Computed values

Task: estimate the r²SCAN+rVV10 result for (tert-butylimido)tris(dimethylamido)tantalum adsorbed on a full inhibitor layer of butanethiol (bound by BuSH → C4H9S* + ½ H2; 5.7 per nm²), less one molecule per cell, on bare Ru(0001) (1.57 nm² cell).
Answer: minimum molecule–inhibitor H–H distance 2.19 Å, precursor Ta height above the top non-hydrogen atom of the undisturbed layer 2.4 Å and Q_Bader(adsorbate) 0.01 e